Computed values

With rev-vdW-DF2, we obtain for an ordered monolayer of the thiol C6H6S (R-SH → RS* + ½ H2, R = phenyl) on pristine (100) facet of Cu (4.51 molecules per nm², 2 per cell) (remark: not checked against measurements; without the metal adatoms that real thiolates bind) a reaction energy per molecule (from the uncoated surface and the gas, negative if favourable) of -1.75 eV and a reaction energy per area (from the uncoated surface and the gas, negative if favourable) of -7.9 eV/nm².
Calculations on an ordered monolayer of the amine C18H39N (R-NH2 → RNH2*, R = octadecyl) on α-Al<sub>2</sub>O<sub>3</sub> (surface orientation (0001), no adsorbates) (2.56 molecules per nm², 1 per cell) with optB88-vdW on rev-vdW-DF2 geometries (remark: not checked against measurements) yield a reaction energy per molecule (from the uncoated surface and the gas, negative if favourable) of -3.91 eV.